DFT results

Compound	System	Theory	Remark	Piezoelectric coefficient e33 [C/m2]	Piezoelectric coefficient e31 [C/m2]	Piezoelectric coefficient e15 [C/m2]	Effective piezoelectric stress coefficient e31,f of a clamped film [C/m2]
Sc-substituted wurtzite GaN (8.33% cation-site substitution)	(0001) film, equibiaxial strain -1%, one SQS realization (Ga44Sc4N48), single polarization domain	PBEsol	not checked against measurements	0.78	-0.54	-0.34	-0.77
wz-ZnO:Na,Sc with 4.17% Na and 4.17% Sc as percentages of all cation sites	fully relaxed, single Zn44Na2Sc2O48 SQS, single domain	r²SCAN+rVV10	not checked against measurements	1.44	-0.64	-0.49	-1.49